{"formula": "SiC", "sg": "Cm", "observed": "SiC (6H, P63mc): density = 3210 kg/m³ (300 K)", "xc": "DFT-r2SCAN", "density [g/cm^3]": 3.157, "mean nearest-neighbor separation [Å]": 1.750, "lattice parameter along the a axis [Å]": 10.85, "cell parameter along the b axis [Å]": 2.835, "c-axis lattice parameter [Å]": 4.511, "conventional unit-cell parameter β [degrees]": 114.2}
{"formula": "TiWCSi", "sg": "R3m", "xc": "DFT-r2SCAN", "density [g/cm^3]": 8.638, "mean nearest-neighbor separation [Å]": 2.244, "lattice parameter along the a axis [Å]": 3.074, "c-axis lattice parameter [Å]": 19.16, "mean distance between the tungsten site and the 3 closest atoms [Å]": 2.123}
{"formula": "GaIn3P4", "sg": "P-43m", "case": "under uniaxial strain of -3% in the [110] direction", "xc": "DFT-PBE", "density [g/cm^3]": 4.545, "mean nearest-neighbor separation [Å]": 2.460, "shortest center-to-vertex distance in the P coordination polyhedron [Å]": 2.398, "distance from phosphorus to the furthest atom in its first coordination sphere [Å]": 2.566, "avg. transverse strain εT [%]": 0.762}
{"formula": "HgZnSeTe", "sg": "P3m1", "xc": "DFT-PBE", "density [g/cm^3]": 6.543, "mean nearest-neighbor separation [Å]": 2.590, "lattice parameter along the a axis [Å]": 4.388, "c-axis lattice parameter [Å]": 7.191, "mean distance between the mercury site and the 4 closest atoms [Å]": 2.750}
{"formula": "AlGaIn2Se6", "sg": "R3", "xc": "DFT-PBEsol", "density [g/cm^3]": 5.774, "mean nearest-neighbor separation [Å]": 2.558, "lattice parameter along the a axis [Å]": 6.677, "c-axis lattice parameter [Å]": 17.88, "mean distance between the selenium site and the 4 closest atoms [Å]": 2.673}
{"formula": "VInY2O7", "sg": "Cm", "xc": "DFT-PBEsol", "density [g/cm^3]": 4.489, "mean nearest-neighbor separation [Å]": 1.907, "lattice parameter along the a axis [Å]": 6.927, "cell parameter along the b axis [Å]": 9.405, "c-axis lattice parameter [Å]": 5.297, "conventional unit-cell parameter β [degrees]": 102.4}
{"formula": "YScN2", "sg": "P4/mmm", "xc": "DFT-PBE", "density [g/cm^3]": 5.081, "mean nearest-neighbor separation [Å]": 2.360, "lattice parameter along the a axis [Å]": 3.348, "c-axis lattice parameter [Å]": 4.720, "mean distance between the yttrium site and the 6 closest atoms [Å]": 2.365}
{"formula": "HfNbRu2O8", "sg": "C2/m", "xc": "DFT-PBE", "density [g/cm^3]": 7.172, "mean nearest-neighbor separation [Å]": 2.009, "lattice parameter along the a axis [Å]": 9.390, "cell parameter along the b axis [Å]": 6.317, "c-axis lattice parameter [Å]": 4.696, "conventional unit-cell parameter β [degrees]": 90.41}
{"formula": "CSi2", "sg": "C2/m", "xc": "DFT-PBE", "density [g/cm^3]": 2.803, "mean nearest-neighbor separation [Å]": 1.821, "lattice parameter along the a axis [Å]": 11.30, "cell parameter along the b axis [Å]": 3.240, "c-axis lattice parameter [Å]": 4.897, "conventional unit-cell parameter β [degrees]": 115.7}
{"formula": "GeTiO2Se", "sg": "Pmm2", "xc": "DFT-PBEsol", "density [g/cm^3]": 4.945, "mean nearest-neighbor separation [Å]": 2.093, "lattice parameter along the a axis [Å]": 3.769, "cell parameter along the b axis [Å]": 5.206, "c-axis lattice parameter [Å]": 3.961, "mean distance between the germanium site and the 2 closest atoms [Å]": 2.540}
{"formula": "ZnPbTe2", "sg": "R-3m", "xc": "DFT-r2SCAN", "density [g/cm^3]": 7.611, "mean nearest-neighbor separation [Å]": 2.994, "lattice parameter along the a axis [Å]": 4.296, "c-axis lattice parameter [Å]": 21.61, "mean distance between the lead site and the 6 closest atoms [Å]": 3.230}
{"formula": "AgCo", "sg": "P4mm", "xc": "DFT-PBEsol", "density [g/cm^3]": 10.17, "mean nearest-neighbor separation [Å]": 2.568, "lattice parameter along the a axis [Å]": 2.688, "c-axis lattice parameter [Å]": 11.30, "mean distance between the silver site and the 12 closest atoms [Å]": 2.749}
{"formula": "vacancy-ordered double perovskite Rb2TeCl6", "case": "-3.6% biaxial strain parallel to (001)", "observed": "unstrained Rb2TeCl6 (K2PtCl6 type, Fm-3m): density = 3.15 g/cm³ (298 K, pycnometry)", "xc": "DFT-PBE", "density [g/cm^3]": 3.020, "mean nearest-neighbor separation [Å]": 2.789, "shortest center-to-vertex distance in the Te coordination polyhedron [Å]": 2.551, "distance from tellurium to the furthest atom in its first coordination sphere [Å]": 2.577, "lattice strain perpendicular to the (001) planes [%]": 3.225}
{"formula": "RuSi2", "sg": "Fm-3m", "xc": "DFT (LDA)", "density [g/cm^3]": 5.929, "mean nearest-neighbor separation [Å]": 2.427, "lattice parameter along the a axis [Å]": 5.606, "mean distance between the ruthenium site and the 8 closest atoms [Å]": 2.427}
{"formula": "InB5AsSb5", "sg": "Cm", "xc": "DFT-r2SCAN", "density [g/cm^3]": 5.997, "mean nearest-neighbor separation [Å]": 2.263, "lattice parameter along the a axis [Å]": 16.73, "cell parameter along the b axis [Å]": 3.733, "c-axis lattice parameter [Å]": 7.773, "conventional unit-cell parameter β [degrees]": 103.4}
{"formula": "Cd2SSe", "sg": "R-3m", "xc": "DFT-PBE", "density [g/cm^3]": 6.275, "mean nearest-neighbor separation [Å]": 2.794, "lattice parameter along the a axis [Å]": 3.973, "c-axis lattice parameter [Å]": 19.51, "mean distance between the cadmium site and the 6 closest atoms [Å]": 2.812}